DFT results

BaYCo2O5 [Pmma] was studied in DFT (r2SCAN), where its net magnetic moment μ equals 0.00 μ_B/atom. Within hybrid DFT (HSE06), Ir3GaSe5 [Pmn2_1] is found to have a calculated E_g (direct) of 0.82 eV.